According to r2SCAN meta-GGA, ThCrH8 (Amm2, orthorhombic) has a volume of 7.5 Å³/atom.